Simulation summary

Q: What does r2SCAN meta-GGA give for the (10-11) Ca10V6O25 surface (P-6)?
A: The surface formation energy is 0.74 J/m^2.

Q: What does r2SCAN meta-GGA give for the (001) Ti3AlGeSi4 surface (Cmcm)?
A: The surface formation energy is 1.71 J/m^2.

Q: What does PBEsol, at the ground state's structure give for SrLaAlGeN4 (I-4)?
A: The estimated energy of the trivalent cerium 5d state below the bottom of the conduction band is 0.55 eV.

Task: estimate the r2SCAN meta-GGA result for Hf19C12Te5 (P-62m).
Answer: magnetic moment per atom 0.00 μB/atom

Task: estimate the r2SCAN meta-GGA result for CuTi19N20 (Imma).
Answer: calculated density 5.48 g cm⁻³, E_coh 6.54 eV atom⁻¹ and Fermi-level density of states 0.36 per eV per atom

Task: estimate the r2SCAN meta-GGA result for the (110) surface of Ag3CuS3 (P21/m).
Answer: surface formation energy 0.25 J/m^2

Task: estimate the HSEsol result for HgAl2O4 (Fd-3m).
Answer: calculated VBM–CBM gap 2.97 eV

Q: What does r²SCAN+rVV10 give for Zn6Sn5SiSb3As9 (P1) (no spin)?
A: The mean atomic volume is 25.8 Å³/atom.

Task: estimate the r²SCAN+rVV10 result for Bi2RhIrSe2 (P2_1).
Answer: calculated density 11.48 g cm⁻³, formation energy ΔEcp relative to the most competing phases -1 meV per atom and E_coh 4.40 eV atom⁻¹

Task: estimate the band alignment (HSE06, as a correction to r²SCAN+rVV10) result for the (110) Cs2AgYCl6 surface (Fm-3m) (against: InP) (remark: about 1.4 eV less on a face of like energy).
Answer: hole barrier height Φh from InP (HSE06, most stable facet) 1.97 eV and lowest carrier injection barrier from InP calculated with the HSE06 hybrid functional 1.97 eV

Q: What does r²SCAN+rVV10 give for CoNiGeAs (Pmn21)?
A: The maximum local moment m_max is 0.62 μB, the spontaneous magnetization is 0.14 T, the Fermi-level spin polarization magnitude is 45 % and the magnetic energy difference ΔE = E_other − EFM (lowest-energy other order) is 12 meV per magnetic atom.

Q: What does r2SCAN meta-GGA give for YRe4Si2 (P42/mnm) (no spin)?
A: The calculated density is 13.24 g cm⁻³, the E_coh is 6.66 eV atom⁻¹ and the Fermi-level density of states is 0.486 per eV per atom.

Q: What does r2SCAN meta-GGA give for PbGd2ZrO7 (Imma)?
A: The mean atomic volume is 13.8 Å³/atom.

Q: What does r²SCAN+rVV10 give for CdCl2 (P-3m1)?
A: The STH binding energy is 0.55 eV and the self-trapped hole level depth is 2.13 eV.

Task: estimate the HSE06 hybrid DFT result for CaPbMgTeO6 (P2_1).
Answer: calculated VBM–CBM gap 4.22 eV

Task: estimate the r²SCAN+rVV10 result for AgNb3VS8 (R3m) (remark: the magnetic order is undecided).
Answer: maximum local moment m_max 1.02 μB, spontaneous magnetization 0.10 T, Fermi-level spin polarization magnitude 27 % and magnetic energy difference ΔE = E_other − EFM (lowest-energy other order) 0.0 meV per magnetic atom